First-principles data

1. Ba2InO4 (space group I4/mmm): DFT-LDA minimum optical phonon frequency ω_min at the Γ point (imaginary modes negative) 86.25 cm^-1
2. CaMg5Pt6 (space group Cmmm): PET-MAD-S 1.6 (machine-learned potential) minimum optical phonon frequency ω_min at the Γ point (imaginary modes negative) 68.71 cm^-1